Calculated properties

hydroxylated monoclinic HfO2 (001) facet with 7.6 μ-OH groups per nm², intact adsorbed acetylacetone (enol), at a coverage of 0.95/nm²
functional: r²SCAN on r²SCAN+rVV10 geometries
remark: at best metastable, as a reacted form is lower
shift of the vacuum level by the adsorbate (relative to the adsorbate-free surface): -0.95 eV